Crystal	Space group	Method	Cell volume per atom [Å³/atom]
Pt1 S1 Si1	P2₁/c, no. 14	r²SCAN	17
Cl1 H1 Mn1 O1	Pmn2₁, no. 31	r²SCAN+U+rVV10	13
F6 Ge1 Pb1	Fm3̄m, no. 225	r²SCAN	19
Al2 Ca1 P2	P6₃/mmc, no. 194	PBEsol	21